Calculated properties

r2SCAN+rVV10 run on amorphous Sb-Se-Te (32 at.% Se and 28 at.% Te, balance Sb) (remark: a learned potential made the glass) finished: ⟨Z*⟩ of Sb = 3.53 e, ⟨Z*⟩ of Se = -2.44 e, ⟨Z*⟩ of Te = -2.11 e
r2SCAN+rVV10 run on amorphous zirconium hafnium tantalum oxide (Hf/(Zr+Hf+Ta) = 0.31, Ta/(Zr+Hf+Ta) = 0.23) (remark: a learned potential made the glass) finished: ⟨Z*⟩ of Hf = 5.13 e, ⟨Z*⟩ of O = -2.53 e, ⟨Z*⟩ of Ta = 5.88 e, ⟨Z*⟩ of Zr = 5.23 e
r2SCAN+rVV10 run on amorphous Sn55Ga29Al16 oxide (remark: a learned potential made the glass) finished: ⟨Z*⟩ of Al = 2.98 e, ⟨Z*⟩ of Ga = 3.08 e, ⟨Z*⟩ of O = -2.02 e, ⟨Z*⟩ of Sn = 4.03 e
r2SCAN+rVV10 run on amorphous hafnium gallium zirconium oxide (Ga/(Hf+Ga+Zr) = 0.27, Zr/(Hf+Ga+Zr) = 0.06) (remark: a learned potential made the glass) finished: ⟨Z*⟩ of Ga = 3.15 e, ⟨Z*⟩ of Hf = 4.92 e, ⟨Z*⟩ of O = -2.38 e, ⟨Z*⟩ of Zr = 5.00 e
r2SCAN+rVV10 run on amorphous lanthanum aluminum hafnium oxide (Al/(La+Al+Hf) = 0.37, Hf/(La+Al+Hf) = 0.2) (remark: a learned potential made the glass) finished: ⟨Z*⟩ of Al = 2.72 e, ⟨Z*⟩ of Hf = 4.63 e, ⟨Z*⟩ of La = 4.05 e, ⟨Z*⟩ of O = -2.30 e
r2SCAN+rVV10 run on amorphous silicon calcium oxide (Ca/(Si+Ca) = 0.27) (remark: a learned potential made the glass) finished: ⟨Z*⟩ of Ca = 2.35 e, ⟨Z*⟩ of O = -1.70 e, ⟨Z*⟩ of Si = 3.16 e
r2SCAN+rVV10 run on amorphous SiAlON (27 at.% Si, 11.6 at.% Al, 41.8 at.% O and 19.7 at.% N) (remark: a learned potential made the glass) finished: ⟨Z*⟩ of Al = 2.73 e, ⟨Z*⟩ of N = -2.15 e, ⟨Z*⟩ of O = -1.83 e, ⟨Z*⟩ of Si = 3.22 e
r2SCAN+rVV10 run on amorphous Al64Si25B11 oxynitride with 39% N (remark: a learned potential made the glass) finished: ⟨Z*⟩ of Al = 2.73 e, ⟨Z*⟩ of B = 2.04 e, ⟨Z*⟩ of N = -2.21 e, ⟨Z*⟩ of O = -1.89 e, ⟨Z*⟩ of Si = 3.10 e